MACE-MPA-0 (machine-learned potential) run on orthorhombic ordered Sn0.5Ge0.2Si0.3 (space group Imm2, #44), -2.4% biaxial strain in the (100) plane, other dimensions held finished: minimum optical phonon frequency ω_min at the Γ point (imaginary modes negative) = 24.21 cm⁻¹
vdW-DF3-opt2 run on orthorhombic GaInPSb (space group P2221, #17) finished: mean atomic volume = 27.4 Å^3/atom
HSE06 hybrid DFT run on A15 RhNb3 finished: near-Fermi-level density of states (DOS, window half-width ≈ 0.4 eV) = 0.500 states/eV per atom
rVV10 run on orthorhombic CdPb3SSe3 (space group Imm2, #44), -1% biaxial strain in the (001) plane (remark: without LO-TO splitting) finished: maximum zone-center phonon frequency (no LO-TO splitting) = 203 cm⁻¹